Calculated properties

## LuZnSn<sub>2</sub> intermetallic, thin (100)-oriented layer, thickness: approx. 8 Å
SG4 results
work function: 3.84 eV

## monoclinic Ti<sub>3</sub>Pt<sub>4</sub>Si<sub>4</sub> (titanium platinum silicide) (space group No. 12), neutral vacancy on the titanium sublattice (V<sub>Ti</sub>) (14-fold site), cell size N<sub>atoms</sub> = 33
HSE06 results
density of states within about 0.4 eV of the Fermi level: 0.288 states/eV per atom

## 1T-NbS2 (space group P-3m1), Sb substituting for Nb, 1 in 9
r2SCAN+D3(BJ) results
lattice constant a: 3.428 Å
lattice constant c: 5.838 Å
mean distance from the doped site to its 6 nearest neighbours: 2.518 Å
change in volume per atom: 2.779 %

## rhombohedral Ag<sub>4</sub>Al<sub>3</sub> intermetallic (space group No. 146), neutral vacancy on the silver sublattice (V<sub>Ag</sub>) (site 1 of 2), Ag-rich limit, 28-atom supercell
HSE06 results
remark: doubtful: it includes the strain energy of another functional's geometry
defect formation energy: 0.55 eV

## β-Sr2SiO4 (space group P21/c), Rh substituting for Sr (17-fold site), 1 in 8
PBEsol results
remark: doubtful
calculated widest gap near the Fermi level: 1.250 eV

## monoclinic SrTcO<sub>3</sub> (strontium technetium oxide) (space group No. 12), bismuth incorporated on the technetium sublattice (Bi<sub>Tc</sub>), on 1 of 6 sublattice sites
HSE06 results
lattice constant a: 12.80 Å
lattice constant b: 5.814 Å
lattice constant c: 4.282 Å
mean distance from the doped site to its 5 nearest neighbours: 2.190 Å
change in volume per atom: 3.525 %

## tetragonal ScGeTaO<sub>6</sub> (100) surface (space group No. 102), 7.0-Å-thick slab
SevenNet-0 (machine-learned potential) results
surface energy: 0.91 J/m²

## hexagonal Mg<sub>3</sub>La<sub>3</sub>Ir<sub>2</sub>Au intermetallic (space group No. 189)
PET-OMAD-S (machine-learned potential) results
elastic constant C44: 30.74 GPa
Poisson's ratio (Hill average): 0.338
longitudinal speed of sound in a polycrystal: 3.549 km/s
transverse speed of sound in a polycrystal: 1.758 km/s
elastic Debye temperature: 208.0 K

## triclinic Pb<sub>8</sub>Sn<sub>4</sub>S<sub>9</sub>BrSe<sub>2</sub> (space group No. 1), middle pair
MACE-MPA-0 (machine-learned potential) results
remark: doubtful: it includes the strain energy of another functional's geometry
interaction energy of the pair (negative for attraction): 0.198 eV

## triclinic Sb<sub>4</sub>O<sub>7</sub> (space group No. 2)
r2SCAN results
energy of formation: -1.48 eV per atom

## tetragonal Pd<sub>4</sub>Pt<sub>4</sub>SiGe<sub>3</sub> (space group No. 107)
SOGGA results
energy of formation: -0.55 eV per atom

## rhombohedral VB<sub>3</sub> (vanadium boride) (space group No. 166), (11-20) surface, 4.4-Å-thick slab
r2SCAN results
surface energy: 3.22 J/m²

## Co2Cu2Al (space group I4/mmm)
PBEsol results
lattice constant a: 2.799 Å
lattice constant c: 14.21 Å
density: 8.111 g/cm³
mean distance to the nearest neighbour: 2.428 Å
shortest distance between two atoms: 2.426 Å

## rhombohedral Mg<sub>2</sub>Pt<sub>3</sub>Si (magnesium platinum silicide) (space group No. 166), calcium incorporated on the magnesium sublattice (Ca<sub>Mg</sub>), on 1 of 8 sublattice sites
v2-sregTM results
density of states within about 0.4 eV of the Fermi level: 0.276 states/eV per atom

## Mg3PdAu (space group Cmcm), (110) surface, 9.0 Å film
TM results
calculated band gap: 0.00 eV

## hexagonal Mg<sub>2</sub>LaZn<sub>3</sub> intermetallic (space group No. 191), copper incorporated on the magnesium sublattice (Cu<sub>Mg</sub>), on 1 of 12 sublattice sites
vdW-DF-C09 results
density of states within about 0.4 eV of the Fermi level: 0.459 states/eV per atom

## Ga5AlP2As4 (space group P3m1)
DD-r2SCANH results
calculated widest gap near the Fermi level: 1.647 eV
calculated gap between filled and empty levels: 1.647 eV

## Pb3SnSSe3 (space group R3m), neutral Pb vacancy (site 2 of 3), 32-atom cell, from the pure elements
PET-MAD-S 1.6 (machine-learned potential) results
defect formation energy: 1.35 eV

## hexagonal Ta<sub>4</sub>CN<sub>3</sub> (space group No. 187)
HISS results
density of states within about 0.4 eV of the Fermi level: 0.280 states/eV per atom

## monoclinic PtV<sub>2</sub>Te<sub>6</sub> (platinum vanadium telluride) (space group No. 12), two-dimensional (2D) nanosheet, 2-layer slab
HISS results
work function: 5.29 eV

## cubic V<sub>6</sub>WSi (vanadium tungsten silicide) (space group No. 200)
r2SCAN results
lattice constant a: 4.758 Å

## thortveitite-type Sc<sub>2</sub>Ge<sub>2</sub>O<sub>7</sub>, phosphorus incorporated on the germanium sublattice (P<sub>Ge</sub>), on 1 of 6 sublattice sites
r2SCAN results
remark: doubtful
substitution energy: 0.20 eV

## rhombohedral Ba<sub>3</sub>Au intermetallic (space group No. 166), (11-20) surface, 6.9-Å-thick slab
r2SCAN+D4+SOC results
work function: 2.37 eV

## monoclinic Pt<sub>5</sub>Ag<sub>3</sub> intermetallic (space group No. 12), copper incorporated on the silver sublattice (Cu<sub>Ag</sub>) (site 1 of 2), on 1 of 9 sublattice sites
r2SCAN+SOC results
density of states within about 0.4 eV of the Fermi level: 0.817 states/eV per atom

## tetragonal Zr<sub>2</sub>MnIr<sub>2</sub>CuAl<sub>2</sub> (space group No. 115), platinum incorporated on the iridium sublattice (Pt<sub>Ir</sub>) (site 1 of 2), on 1 of 8 sublattice sites
LDA results
remark: doubtful: it includes the strain energy of another functional's geometry
substitution energy: -0.08 eV

## MnPt8 (space group I4/mmm)
PBEsol results
net moment: 0.50 μB per atom

## tetragonal V<sub>4</sub>CrIr<sub>5</sub> intermetallic (space group No. 123)
r2SCAN+rVV10 results
density of states within about 0.2 eV of the Fermi level: 0.999 states/eV per atom

## tetragonal Pd<sub>5</sub>Ni<sub>2</sub> intermetallic (space group No. 139), (100) surface, 4.0-Å-thick slab
r2SCAN results
work function: 4.55 eV

## rhombohedral Ag<sub>6</sub>TeO<sub>8</sub> (space group No. 148), neutral interstitial hydrogen atom (H<sub>i</sub>), cell size N<sub>atoms</sub> = 30
PBEsol results
largest shift of a host atom: 0.512 Å

## monoclinic Y<sub>4</sub>SnTe<sub>4</sub> (yttrium tin telluride) (space group No. 12), cadmium incorporated on the yttrium sublattice (Cd<sub>Y</sub>) (next to 1 Sn and 5 Te), Cd doping level: 12.5%
PBEsol results
density of states within about 0.4 eV of the Fermi level: 0.259 states/eV per atom

## Zr3PdAu2Zn3 (space group P-62m), neutral H interstitial, 27-atom cell
HSE06 results
density of states within about 0.4 eV of the Fermi level: 0.461 states/eV per atom

## tetragonal NiAu<sub>2</sub> intermetallic (space group No. 139), (110) surface, 6.0-Å-thick slab
PBEsol results
work function: 5.37 eV